DFT results

Tl2UBr2Cl4 (C2/m)
functional: r2SCAN+U shifted to the HSE06 gap
photon energy at which the direct absorption coefficient reaches 1 μm⁻¹: 4.17 eV
calculated E_onset − Eg: 1.05 eV
photon energy at which the direct absorption coefficient reaches 10 μm⁻¹: 5.35 eV
α at 589 nm (direct transitions only): 0.00 per μm
ideal solar cell efficiency for a 0.5 μm thick absorber with direct absorption only: 0.4 %

Ba3RhB3O9 (R-3)
functional: r²SCAN
Ba 5p PDOS per atom integrated over occupied states: 5.9
occupied Ba 5p band center relative to the valence band maximum: -11.58 eV
Rh 4d PDOS per atom integrated over occupied states: 7.3
occupied Rh 4d band center relative to the valence band maximum: -1.84 eV
B 2p PDOS per atom integrated over occupied states: 1.0
occupied B 2p band center relative to the valence band maximum: -5.32 eV

Al4Ni2HfY (Amm2)
functional: r²SCAN
Y 4d PDOS at EF (states/eV/Y atom): 0.32
Hf 5d PDOS at EF (states/eV/Hf atom): 0.65
Ni 3d PDOS at EF (states/eV/Ni atom): 0.20
Al 3p PDOS at EF (states/eV/Al atom): 0.13

C26H22Cu3N8O10 (P-1)
functional: r2SCAN+rVV10
ratio of bulk modulus to shear modulus: 4.07
vl: 4.33 km/s
vt: 1.86 km/s
average acoustic velocity: 2.10 km/s
Debye characteristic temperature: 295 K
minimal lattice thermal conductivity (k_min): 0.99 W m-1 K-1

Sn4Ga2Mn6Y (P6/mmm)
functional: r²SCAN
magnetization M: 1.62 μB per atom

Th4GaSe3 (Pm-3m)
functional: r2SCAN+rVV10
Th 5f PDOS per atom integrated over occupied states: 0.5
thorium 5f band centre (filled states only, Fermi level at zero): -1.81 eV
Se 4p PDOS per atom integrated over occupied states: 4.2
selenium 4p band centre (filled states only, Fermi level at zero): -5.00 eV

Pt12NbSc3 (P4/mmm)
functional: r²SCAN
Im ε_inter at ħω = 0.5 eV: 25
Im ε_inter at ħω = 0.75 eV: 26
Im ε_inter at ħω = 1 eV: 28
Im ε_inter at ħω = 1.25 eV: 29
Im ε_inter at ħω = 1.5 eV: 29
Im ε_inter at ħω = 2 eV: 36

Cr4CuAgSe8 (F-43m)
functional: r²SCAN
g(EF): 0.37 per eV per atom

Ir3NpCs2O12 (R-3m)
functional: r²SCAN
abs(m_spin) on Np (SOC): 0.93 Bohr magnetons

NiInZrS3 (P-1)
functional: r²SCAN
⟨V_Bader⟩(Ni): 12.1 Å³
⟨V_Bader⟩(In): 25.7 Å³
⟨V_Bader⟩(Zr): 12.5 Å³
⟨V_Bader⟩(S): 24.9 Å³

Zr5TiIn3 (P63/mcm)
functional: r²SCAN
In 5p PDOS per atom integrated over occupied states: 2.5
indium 5p band centre (filled states only, Fermi level at zero): -2.13 eV

ordered Ga0.5Al0.5F3 (R-3)
functional: r²SCAN
shear modulus: 59.1 GPa
Young's modulus of elasticity: 123 GPa
Poisson's ratio σ: 0.04
ρ: 3.94 g/cm³
K: 37.1 GPa
universal anisotropy index A^U: 2.2

AgRb2AsS4 (Fddd)
functional: HSE
calculated band gap: 2.72 eV

Sr2Li3C6O6N6F (P6_3/m)
functional: HSE
calculated band gap: 5.46 eV

TiRhPtGa (I-4m2)
functional: r²SCAN
g(EF): 0.21 per eV per atom

ZnY6Se3S2 (C2/m)
functional: r²SCAN
EFG Vzz (Zn): 0.72 ×10²¹ V/m²
electric field gradient asymmetry η at the zinc nucleus: 0.49
magnitude of CQ(Zn): 2.11 MHz
highest Zn NQR frequency: 0.607 MHz
EFG Vzz (S): 0.53 ×10²¹ V/m²
electric field gradient asymmetry η at the sulfur nucleus: 0.19

RuCoP (F-43m)
functional: r²SCAN
magnetization M: 0.00 μB per atom

VLaRbS4 (P-1)
functional: r2SCAN+rVV10
effective mass of electrons: 4.40 m_0

AlAu5Mg2 (Pbam)
functional: r²SCAN
absorption cross section per unit volume of a small sphere in water from 400 to 700 nm: 15 μm²/μm³
absorption cross section per unit volume of a small sphere in water from 700 to 1350 nm: 2.3 μm²/μm³

Cs2Pu3O8(SeO3)2 (P-1)
functional: r²SCAN
formation energy per atom: -2.19 eV per atom

Ca2Sr9Ba (P4/mmm)
functional: r²SCAN
g(EF): 0.78 per eV per atom

CrMgBi2O6 (P-1)
functional: r2SCAN+U
volume: 11.7 Å³/atom

Ba2Pd5P4 (Fmmm)
functional: r²SCAN
plasma frequency: 3.16 eV
rms Fermi velocity ⟨v_F²⟩^(1/2): 4.51 ×10⁵ m/s
electrical resistivity times electron MFP: 23.6 ×10⁻¹⁶ Ω m²
lowest plasma frequency ωp: 2.94 eV
largest intraband plasma frequency: 3.36 eV
resistivity scaling figure of merit ρλ for the best axis: 22.3 ×10⁻¹⁶ Ω m²

AgPd14Nb (P4/mmm)
functional: r²SCAN
EFG Vzz (Nb): -2.46 ×10²¹ V/m²
electric field gradient asymmetry η at the niobium nucleus: 0.00
magnitude of CQ(Nb): 19.1 MHz
highest Nb NQR frequency: 3.18 MHz
EFG Vzz (Ag): 1.54 ×10²¹ V/m²
electric field gradient asymmetry η at the silver nucleus: 0.00